Formula & System & Theory & Remark & Result \\
\hline
aqueous HO$_2$⁻ oxidation of the Si–Ge bond in SiGe below its native oxide (modeled by the cluster Si(OSiH$_3$)$_2$(GeH$_3$)-GeH$_3$) & stepwise oxidative pathway, 1 M etchant, 3 added explicit waters & ωB97M-V/SMD//B3LYP-D4 & this method missed its lab check; no saddle was found, so a constrained structure stands in for it & Gibbs free energy of the first transition state (Si-O bond formation) relative to the separated reactants at 25 °C 33.5 kJ/mol \\
aqueous cleavage of the Si-O bond of SiF3-OSO2OH (a cluster model of SiO2 in sulfuric acid) by OH⁻ & 3 additional explicit H₂O, etchant at 1 mol L⁻¹, associative reaction path & ωB97M-V/SMD//B3LYP-D4 & this method missed its lab check; no saddle was found, so a constrained structure stands in for it; in ωB97M-V/SMD it lies below a neighboring minimum, so is no barrier from that side & Gibbs free energy of the first transition state (Si-O bond formation) relative to the separated reactants at 25 °C -138.4 kJ/mol \\
Si-O hydrolysis by H2O (aqueous, HSQ cluster model SiH(OH)$_2$-OSiH$_3$) & associative mechanism, in pure water, 3 extra water molecules treated explicitly & ωB97M-V/SMD//B3LYP-D4 & this method missed its lab check; in ωB97M-V/SMD it lies below a neighboring minimum, so is no barrier from that side & G(TS1) − ΣG(isolated reactants) at 25 °C (Si–O bond formation and 2 H transfers) 82.1 kJ/mol; Gibbs free energy of TS2 (Si–O bond cleavage with H transfer) relative to the separated reactants at 25 °C 75.8 kJ/mol \\
Si–Si bond cleavage by water in the Si cluster model SiH(SiH$_3$)(OH)-SiH$_3$ in the aqueous phase & associative mechanism, in pure water, 3 extra water molecules treated explicitly & DLPNO-CCSD(T)/CBS//B3LYP-D4 plus ωB97M-V/SMD solvation & this method missed its lab check; in ωB97M-V/SMD it lies below a neighboring minimum, so is no barrier from that side & G(TS1) − ΣG(isolated reactants) at 25 °C (Si–O bond formation and 2 H transfers) 102.0 kJ/mol \\
wet-etch step in which aqueous H$_2$PO$_4$⁻ breaks the Si-O bond of the SiO$_2$ cluster model Si(OSiH$_3$)F$_2$-OSiH$_3$ & 3 additional explicit H₂O, etchant at 1 mol L⁻¹, associative reaction path & ωB97M-V/C-PCM//B3LYP-D4 & this method missed its lab check; in ωB97M-V/SMD it lies below a neighboring minimum, so is no barrier from that side & Gibbs free energy of the first transition state (Si-O bond formation) relative to the separated reactants at 25 °C 22.0 kJ/mol; free energy of the H-transfer transition state TS3 relative to the isolated reactants at 25 °C 34.3 kJ/mol; Gibbs free energy of the fourth transition state (H transfer) relative to the separated reactants at 25 °C 29.2 kJ/mol \\
the aqueous oxidation of the Si-H bond of SiH(GeH3)F-H (a cluster model of SiGe) by HO2⁻ & 3 further explicit waters, etchant at 1 mol/L, multistep oxidation & r2SCAN-D4/SMD//B3LYP-D4 & this method missed its lab check; no saddle was found, so a constrained structure stands in for it; in ωB97M-V/SMD it lies below a neighboring minimum, so is no barrier from that side & Gibbs free energy of the first transition state (Si-O bond formation) relative to the separated reactants at 25 °C 21.7 kJ/mol \\
wet-chemical oxidation of the germanium–tin bond in GeF$_3$–SnH$_3$ (GeSn cluster model) by aqueous peracetic acid & stepwise oxidative pathway, 1 M etchant, 3 added explicit waters & PBE0-D3(BJ)/SMD//B3LYP-D4 & this method missed its lab check; no saddle was found, so a constrained structure stands in for it & Gibbs free energy of the first transition state (Sn-O bond formation) relative to the separated reactants at 25 °C 45.9 kJ/mol \\
wet-chemical oxidation of the silicon–germanium bond in SiH(GeH$_3$)F–GeH$_3$ (SiGe cluster model) by aqueous peracetic acid & stepwise oxidative pathway, 1 M etchant, 3 added explicit waters & ωB97M-V/SMD//B3LYP-D4 & this method missed its lab check; in ωB97M-V/SMD it lies below a neighboring minimum, so is no barrier from that side & Gibbs free energy of the first transition state (Si-O bond formation and H transfer) relative to the separated reactants at 25 °C 38.8 kJ/mol \\
oxidation of the In–P bond in the InP cluster model In(OH)$_2$(H$_2$O)-PH$_2$ by HO$_2$⁻ in water & stepwise oxidative pathway, 1 M etchant, 3 added explicit waters & ωB97M-V/SMD//B3LYP-D4 & this method missed its lab check; probably too high, as this functional overestimates saddles with a long O-O bond; includes the metal's uptake of water; the metal may hold too few waters & Gibbs energy of the first transition state relative to the separated reactants (P-O forms, O-O breaks and 2 H transfers, 25 °C) 79.1 kJ/mol \\
wet-etch step in which aqueous H$_2$PO$_4$⁻ breaks the Si-O bond of the SiO$_2$ cluster model SiF$_3$-OSi(OH)$_3$ & 3 additional explicit H₂O, etchant at 1 mol L⁻¹, associative reaction path & LC-ωPBE-D3(BJ)/SMD//B3LYP-D4 & this method missed its lab check; no saddle was found, so a constrained structure stands in for it & Gibbs free energy of the first transition state (Si-O bond formation) relative to the separated reactants at 25 °C 0.5 kJ/mol \\
the aqueous oxidation of the Ge-Si bond of GeH2(SiH3)-SiH3 (a cluster model of SiGe) by H2O2 & 3 further explicit waters, etchant at 1 mol/L, multistep oxidation & ωB97M-V/C-PCM//B3LYP-D4 & this method missed its lab check; in ωB97M-V/SMD it lies below a neighboring minimum, so is no barrier from that side & G(TS1) − ΣG(isolated reactants) at 25 °C (Si–O bond formation and 2 H transfers) 109.5 kJ/mol \\
oxidation of the Si–Ge bond in the SiGe cluster model Si(GeH$_3$)F$_2$-GeH$_3$ by HO$_2$⁻ in water & stepwise oxidative pathway, 1 M etchant, 3 added explicit waters & LC-ωPBE-D3(BJ)/SMD//B3LYP-D4 & this method missed its lab check; no saddle was found, so a constrained structure stands in for it; in ωB97M-V/SMD it lies below a neighboring minimum, so is no barrier from that side & Gibbs free energy of the first transition state (Si-O bond formation) relative to the separated reactants at 25 °C 22.6 kJ/mol \\
the aqueous cleavage of the Si-O bond of Si(CH3)(OH)2-OSi(OH)3 (a cluster model of a low-k organosilicate) by H3PO4 & 3 further explicit waters, etchant at 1 mol/L, associative path & LC-ωPBE-D3(BJ)/SMD//B3LYP-D4 & this method missed its lab check; in ωB97M-V/SMD it lies below a neighboring minimum, so is no barrier from that side & Gibbs free energy of the first transition state (Si-O bond formation) relative to the separated reactants at 25 °C 74.1 kJ/mol \\
Si-Si bond oxidation by H$_2$O$_2$ in water (silicon cluster model SiH(SiH$_3$)F-SiH$_3$) & stepwise oxidative pathway, 1 M etchant, 3 added explicit waters & r2SCAN-D4/SMD//B3LYP-D4 & this method missed its lab check; in ωB97M-V/SMD it lies below a neighboring minimum, so is no barrier from that side & Gibbs free energy of the first transition state (Si-O bond formation and H transfer) relative to the separated reactants at 25 °C 30.5 kJ/mol \\
the aqueous cleavage of the Si-Si bond of Si(OH)F2-SiH3 (a cluster model of silicon) by F⁻ & 3 further explicit waters, etchant at 1 mol/L, associative path & ωB97M-V/SMD//B3LYP-D4 & this method missed its lab check; in ωB97M-V/SMD it lies below a neighboring minimum, so is no barrier from that side & Gibbs free energy of the first transition state (Si-F bond formation) relative to the separated reactants at 25 °C 11.9 kJ/mol \\
water-induced Si–N bond scission in aqueous Si(OH)$_3$-NHCH$_3$ (a molecular model of SiCN) & associative mechanism, in pure water, 3 extra water molecules treated explicitly & PBE0-D3(BJ)/SMD//B3LYP-D4 & this method missed its lab check; in ωB97M-V/SMD it lies below a neighboring minimum, so is no barrier from that side & Gibbs free energy of the first transition state (Si-O bond formation and H transfer) relative to the separated reactants at 25 °C 45.4 kJ/mol; TS2 free energy vs. free reactants (2 H transfers, 25 °C) 38.4 kJ/mol \\